Calculated properties

PBEsol predicts that Ti-doped t-HfO2 (P42/nmc, 9.38% Ti on cation sites) (relaxed lattice parameters and positions (zero stress), one Hf29Ti3O64 SQS, no configurational averaging) (remark: not checked against measurements; the tetragonal cell is distorted, and is tetragonal only on average) has a shortest edge of the pseudocubic cell of 5.028 Å, a middle edge of the pseudocubic cell of 5.048 Å and a longest edge of the pseudocubic cell of 5.189 Å.